Calculated properties

VWMn₄ (P-3m1) / r²SCAN / C33 468.3 GPa / C44 80.82 GPa / Voigt-Reuss-Hill Poisson ratio ν_VRH 0.355 / longitudinal sound velocity vl (polycrystalline) 6.322 km/s / transverse sound velocity vt of the polycrystalline aggregate 2.995 km/s / Debye temperature from elastic constants 440.2 K
HfTi3Si2C6 (P3m1) / GGA-PBEsol / hole eff. mass (directional harmonic avg.) 1.656 m0